Simulation summary

[HSE06] triclinic TeSe [P1]: computed smallest direct gap = 1.09 eV [observed: Se0.5Te0.5 (alloy, P3121): optical gap = 0.75 eV (approximate, nominal composition, optical absorption)]
[HSE06] monoclinic Pb5Zr3Ti2O15 [Cm]: computed band gap Eg = 3.86 eV
[r2SCAN] rhombohedral Rb3(CO3)F [R-3c]: shear modulus of elasticity = 12 GPa, E = 31 GPa
[r2SCAN] hexagonal Zr3Cu3Sn3H2 [P-62m]: net spin moment = 0.00 Bohr magnetons per atom